Calculated properties

formula & space group & case & method & result \\
\hline
rhombohedral InB$_4$N$_4$P & R3m, No. 160 & - & HSE & density of states within about 0.2 eV of the Fermi level 0.095 states/eV per atom \\
cubic TaMn$_4$Ru & F$\bar{4}$3m, No. 216 & (111) in-plane biaxial strain of +2% & HSE & density of states within about 0.2 eV of the Fermi level 0.502 states/eV per atom; energy relative to the unstrained cell 14.61 meV/atom; mean in-plane stress, positive in tension 9.504 GPa \\
tetragonal CoPtCu & P4/nmm, No. 129 & - & PBEsol+SOC & density of states within about 0.2 eV of the Fermi level 0.790 states/eV per atom; largest spin moment on one atom 1.789 μB; largest orbital moment on one atom, in size 0.066 μB \\
trigonal NbWSSe$_3$ & P3m1, No. 156 & pressure: 2 GPa & rev-vdW-DF2 & density of states within about 0.2 eV of the Fermi level 0.465 states/eV per atom \\
TaTiMoS6 & P3m1 & - & rVV10 & density of states within about 0.2 eV of the Fermi level 0.465 states/eV per atom; shear modulus (Hill average) 28.19 GPa; Young's modulus (Hill average) 71.80 GPa; elastic constant C11 178.3 GPa; elastic constant C12 59.40 GPa; elastic constant C13 12.42 GPa \\
SrAuSb & P-6m2 & - & HISS & density of states within about 0.2 eV of the Fermi level 0.119 states/eV per atom \\
hexagonal ScHfC$_2$ & P6$_3$/mmc, No. 194 & - & r2SCAN+rVV10 & density of states within about 0.2 eV of the Fermi level 0.457 states/eV per atom \\
Mg6Al2N & Fm-3m & on the lattice of Mg6In2N & r²SCAN & density of states within about 0.2 eV of the Fermi level 0.430 states/eV per atom \\